DFT-PBEsol gives Ti3GeC (110) in Cmcm (d_slab = 9.1 Å) an average DOS within approximately ±0.2 eV of the Fermi level of 0.837 states/eV per atom.
mBEEF predicts that AlCoIr2 (11-20) in P3m1 (d_slab = 8.1 Å) has an average DOS within approximately ±0.2 eV of the Fermi level of 0.830 states/eV per atom, a spin polarisation of the electronic states near the Fermi level of -4.83 % and a maximum site-projected spin moment of 1.775 μB.